DFT results

* Sc2MgZn3 (P-3m1): r2SCAN absorption cross section per unit volume of a small sphere in water from 400 to 700 nm 17 μm²/μm³, absorption cross section per unit volume of a small sphere in water from 700 to 1350 nm 7.1 μm²/μm³
* SnCuAs<sub>2</sub> (Pmn2<sub>1</sub>): r2SCAN absorption cross section per unit volume of a small sphere in water from 400 to 700 nm 16 μm²/μm³, absorption cross section per unit volume of a small sphere in water from 700 to 1350 nm 9.4 μm²/μm³
* NiZr<sub>5</sub>Sb<sub>3</sub> (P6<sub>3</sub>/mcm): r2SCAN absorption cross section per unit volume of a small sphere in water from 400 to 700 nm 14 μm²/μm³, absorption cross section per unit volume of a small sphere in water from 700 to 1350 nm 5.7 μm²/μm³
* Al<sub>3</sub>CuLa (I-4m2): r2SCAN absorption cross section per unit volume of a small sphere in water from 400 to 700 nm 13 μm²/μm³, absorption cross section per unit volume of a small sphere in water from 700 to 1350 nm 4.9 μm²/μm³
* Ru<sub>2</sub>Y<sub>2</sub>Si (C2/c): r2SCAN absorption cross section per unit volume of a small sphere in water from 400 to 700 nm 12 μm²/μm³, absorption cross section per unit volume of a small sphere in water from 700 to 1350 nm 4.5 μm²/μm³
* Th3In5 (Cmcm): r2SCAN absorption cross section per unit volume of a small sphere in water from 400 to 700 nm 15 μm²/μm³, absorption cross section per unit volume of a small sphere in water from 700 to 1350 nm 4.3 μm²/μm³
* Zn<sub>12</sub>Er (I4/mmm): r2SCAN absorption cross section per unit volume of a small sphere in water from 400 to 700 nm 8.0 μm²/μm³, absorption cross section per unit volume of a small sphere in water from 700 to 1350 nm 3.8 μm²/μm³
* Bi<sub>12</sub>Ni<sub>4</sub>Sr (Im-3): r²SCAN+rVV10 absorption cross section per unit volume of a small sphere in water from 400 to 700 nm 12 μm²/μm³, absorption cross section per unit volume of a small sphere in water from 700 to 1350 nm 3.6 μm²/μm³
* AlScY<sub>2</sub> (P4/mmm): r2SCAN absorption cross section per unit volume of a small sphere in water from 400 to 700 nm 24 μm²/μm³, absorption cross section per unit volume of a small sphere in water from 700 to 1350 nm 4.3 μm²/μm³
* Ir7Si (Fm-3m): r2SCAN absorption cross section per unit volume of a small sphere in water from 400 to 700 nm 8.5 μm²/μm³, absorption cross section per unit volume of a small sphere in water from 700 to 1350 nm 3.2 μm²/μm³
* Pd<sub>9</sub>Hf<sub>5</sub>P<sub>7</sub> (Amm2): r2SCAN absorption cross section per unit volume of a small sphere in water from 400 to 700 nm 14 μm²/μm³, absorption cross section per unit volume of a small sphere in water from 700 to 1350 nm 4.5 μm²/μm³
* AlIn<sub>4</sub>Zn<sub>3</sub>Ba<sub>2</sub> (P-4m2): r2SCAN absorption cross section per unit volume of a small sphere in water from 400 to 700 nm 14 μm²/μm³, absorption cross section per unit volume of a small sphere in water from 700 to 1350 nm 6.7 μm²/μm³
* GaIr<sub>2</sub>SrSi (P4/nmm): r2SCAN absorption cross section per unit volume of a small sphere in water from 400 to 700 nm 17 μm²/μm³, absorption cross section per unit volume of a small sphere in water from 700 to 1350 nm 5.2 μm²/μm³
* GaCa<sub>5</sub> (P4/mmm): r2SCAN absorption cross section per unit volume of a small sphere in water from 400 to 700 nm 62 μm²/μm³, absorption cross section per unit volume of a small sphere in water from 700 to 1350 nm 5.6 μm²/μm³
* ZnRu<sub>4</sub>Ti<sub>3</sub> (R-3m): r2SCAN absorption cross section per unit volume of a small sphere in water from 400 to 700 nm 6.8 μm²/μm³, absorption cross section per unit volume of a small sphere in water from 700 to 1350 nm 4.5 μm²/μm³
* InRh<sub>2</sub>La<sub>2</sub> (Immm): r2SCAN absorption cross section per unit volume of a small sphere in water from 400 to 700 nm 14 μm²/μm³, absorption cross section per unit volume of a small sphere in water from 700 to 1350 nm 6.4 μm²/μm³